Simulation summary

Within DFT (LDA), PtCu5 (space group Cmmm) (ε_[001] = +1%, uniaxial) is found to have a density of states within about 0.2 eV of the Fermi level of 0.313 states/eV per atom. Within DFT (PBE), LaYAl2O6 (space group R32) (ε_biax = +0.75% in the (10-10) plane) is found to have a lattice constant c of 13.10 Å and a density of 5.751 g/cm³.